| Compound | System | Theory | Remark | Reaction energy of the ligand's uptake [eV] |
|---|---|---|---|---|
| m-ZrO₂(1̄11), clean surface | reaction Zr(Me2amd)* + H(Me2amd)(g) → Zr(Me2amd)2* + H* (on O) (Me2amd = N,N'-dimethylacetamidinate) at a top Zr atom (originally bonded to 6 O), 1.33 nm² surface cell | ωB97M-V//r2SCAN+rVV10 | not checked against measurements; a state may be metastable | -1.04 |
| (112̄0) surface of α-AlF₃ | reaction Al* + F* + Sn(acac)2(g) → Al(acac)* + SnF(acac)(g) at a top Al atom (originally bonded to 5 F), 1.39 nm² surface cell | ωB97M-V//r2SCAN+rVV10 | not checked against measurements | -1.72 |
| a-Al₂O₃ with 7.2 F/nm² | reaction AlBr* + F* + HBr(g) → AlBr2* + HF(g) at a top Al atom (originally bonded to 2 O and 2 F), 1.11 nm² surface cell | RPBE//r2SCAN+rVV10 | not checked against measurements; a state may be metastable; one patch of a glass that a learned potential made; the surface is metastable, as it has a lower form | 0.28 |
| fluorinated wurtzite ZnO(101̄0) with 11.9 F/nm² | reaction Zn(acac)* + F* + Sn(acac)2(g) → Zn(acac)2* + SnF(acac)(g) at a top Zn atom (originally bonded to 4 F and 1 O), 1.34 nm² surface cell | RPBE//r2SCAN+rVV10 | not checked against measurements; crowded by its periodic images; the surface is metastable, as it has a lower form | 0.63 |
| (0001) LaF₃ | reaction La* + F* + H2(g) → LaH* + HF(g) at a top La atom (originally bonded to 9 F), 1.33 nm² surface cell | RPBE//r2SCAN+rVV10 | not checked against measurements | 1.81 |
| HfF₄(100) with a single extra HfF₄ formula unit | reaction Hf* + F* + SiI4(g) → HfI* + SiFI3(g) at the added Hf atom (originally bonded to 6 F), 1.52 nm² surface cell | RPBE//r2SCAN+rVV10 | not checked against measurements | -0.02 |
| GaF₃(011̄2) surface at a six-coordinate site | reaction GaCl* + F* + HCl(g) → GaCl2* + HF(g) at a top Ga atom (originally bonded to 6 F), 2.01 nm² surface cell | HSE06-D3(BJ)//r2SCAN+rVV10 | not checked against measurements; a state may be metastable | 0.13 |
| β-PbF2(111) | reaction Pb* + F* + Hhfac(g) → Pb(hfac)* + HF(g) at a top Pb atom (originally bonded to 7 F), 1.35 nm² cell | rev-vdW-DF2//r2SCAN+rVV10 | not checked against measurements | 0.05 |
| bare anatase TiO₂(101) | reaction Ti(Me2amd)2* + H(Me2amd)(g) → Ti(Me2amd)3* + H* (on O) (Me2amd = N,N'-dimethylacetamidinate) at a top Ti atom (originally bonded to 5 O), 1.55 nm² surface cell | rev-vdW-DF2//r2SCAN+rVV10 | not checked against measurements; a state may be metastable | -0.19 |
| F-covered monoclinic ZrO₂(1̄11), 18.0 F atoms/nm² | reaction Zr* + F* + H2(g) → ZrH* + HF(g) at a top Zr atom (originally bonded to already come out onto the surface, 6.4 Å from its site, and has 6 F), reconstructed surface, 1.33 nm² cell | ωB97M-V//r2SCAN+rVV10 | not checked against measurements; includes a rearrangement of the surface; the surface has many rebuilt forms, and lower ones may exist; the surface is metastable, as it has a lower form | 2.04 |
| beta-ZrF₄ (1̄11) | reaction Zr(CH3)2* + F* + CH4(g) → Zr(CH3)3* + HF(g) at a top Zr atom (originally bonded to 6 F), 1.80 nm² surface cell | r2SCAN+rVV10 | not checked against measurements | 2.73 |
| fivefold site on the (100) surface of ScF₃ | reaction Sc(NMe2)* + F* + HNMe2(g) → Sc(NMe2)2* + HF(g) at a top Sc atom (originally bonded to 5 F), 1.62 nm² surface cell | rev-vdW-DF2//r2SCAN+rVV10 | not checked against measurements; a state may be metastable | 1.60 |
| amorphous AlOF | reaction Al* + F* + HBr(g) → AlBr* + HF(g) at a top Al atom (originally bonded to 4 F and 2 O), in a rebuilt form of the surface, 1.39 nm² cell | ωB97M-V//r2SCAN+rVV10 | not checked against measurements; one site of one small amorphous model | 0.16 |
| (110) ZnF₂ | reaction Zn(NMe2)* + F* + HNMe2(g) → Zn(NMe2)2* + HF(g) at a top Zn atom (originally bonded to 5 F), 1.65 nm² surface cell | HSE06-D3(BJ)//r2SCAN+rVV10 | not checked against measurements; a state may be metastable | 0.73 |
| (101̄4) CoCl₂ | reaction Co(acac)* + Cl* + Hacac(g) → Co(acac)2* + HCl(g) at a top Co atom (originally bonded to 5 Cl), 1.49 nm² surface cell | RPBE//r2SCAN+rVV10 | not checked against measurements; its electronic state is in doubt | 1.17 |
| fluorinated (110)-oriented rutile SnO₂ with a surface fluorine concentration of 9.3 atoms nm⁻² | reaction Sn(acac)2* + F* + Hacac(g) → Sn(acac)3* + HF(g) at a top Sn atom (originally bonded to 5 O and 1 F), 1.29 nm² surface cell | RPBE//r2SCAN+rVV10 | not checked against measurements; a state may be metastable; crowded by its periodic images; sensitive to the slab's thickness | 0.61 |
| bare bixbyite Y2O3(111) | reaction Y* + Htfac(g) → Y(tfac)* + H* (on O) (tfac = trifluoroacetylacetonate) at a top Y atom (originally bonded to 5 O), 1.94 nm² cell | ωB97M-V//r2SCAN+rVV10 | not checked against measurements; a state may be metastable | -3.69 |
| AlN(0001), with three F for every four top Al atoms | reaction Al* + F* + Sn(acac)2(g) → Al(acac)* + SnF(acac)(g) at a top Al atom (originally bonded to 3 N and 3 F), 1.33 nm² surface cell | HSE06-D3(BJ)//r2SCAN+rVV10 | not checked against measurements; the polar slab has an unscreened field | -2.62 |
| MgF2(110) | reaction MgBr* + F* + HBr(g) → MgBr2* + HF(g) at a top Mg atom (originally bonded to 5 F), 1.58 nm² cell | ωB97M-V//r2SCAN+rVV10 | not checked against measurements; a state may be metastable | 0.26 |
| NiCl2(10-14) | reaction Ni* + Cl* + HBr(g) → NiBr* + HCl(g) at a top Ni atom (originally bonded to 5 Cl), 1.44 nm² cell | RPBE//r2SCAN+rVV10 | not checked against measurements | -0.09 |
| a-HfO₂ with 6.7 F/nm² | reaction Hf(CH3)3* + F* + CH4(g) → Hf(CH3)4* + HF(g) at a top Hf atom (originally bonded to 5 F and 1 O), 1.19 nm² surface cell | r2SCAN+rVV10 | not checked against measurements; a state may be metastable; one patch of a glass that a learned potential made; the surface is metastable, as it has a lower form | 3.36 |
| β-ZrF4(100) | reaction ZrCl* + F* + HCl(g) → ZrCl2* + HF(g) at a top Zr atom (originally bonded to 6 F), 1.54 nm² cell | rev-vdW-DF2//r2SCAN+rVV10 | not checked against measurements | 0.38 |
| (101̄4) MnCl₂ | reaction Mn* + NH3(g) → Mn(NH3)* at a top Mn atom (originally bonded to 5 Cl), 1.58 nm² surface cell | RPBE//r2SCAN+rVV10 | not checked against measurements | -0.62 |
| (100) LiF | reaction Li* + F* + Si(CH3)3(OCH3)(g) → Li(OCH3)* + SiF(CH3)3(g) at a top Li atom (originally bonded to 5 F), 1.18 nm² surface cell | HSE06-D3(BJ)//r2SCAN+rVV10 | not checked against measurements | 0.38 |
| amorphous SiO2 with 4.1 F per nm² | reaction Si* + F* + SiI4(g) → SiI* + SiFI3(g) at a top Si atom (originally bonded to 3 O and 1 F), 1.45 nm² cell | HSE06-D3(BJ)//r2SCAN+rVV10 | not checked against measurements; one patch of a glass that a learned potential made | 0.25 |
| bare bixbyite In2O3(111) | reaction In(Me2amd)* + H(Me2amd)(g) → In(Me2amd)2* + H* (on O) (Me2amd = N,N'-dimethylacetamidinate) at a top In atom (originally bonded to 5 O), 1.78 nm² cell | HSE06-D3(BJ)//r2SCAN+rVV10 | not checked against measurements; a state may be metastable | -0.17 |